First-principles data

[PBEsol] cubic Ti-Mo-Pt compound TiMo2Pt (No. 216) (remark: without LO-TO splitting): highest Γ-point phonon frequency = 227 cm^-1
[PBEsol] orthorhombic zinc diphosphide (No. 33) (remark: without LO-TO splitting): highest Γ-point phonon frequency = 468 cm^-1